Calculated properties

crystal  symmetry  system  theory  cell length a [Å]  cell length b [Å]  cell parameter along the c axis [Å]  theoretical density [g/cm3]  mean nearest-neighbour distance [Å]  shortest bond length from Ge to its first coordination sphere [Å]
monoclinic Ba2PbGeF12  C2/m  [010] axis strained uniaxially by -4.5%  DFT (PBEsol)  6.614  7.125  10.34  5.493  2.038  1.812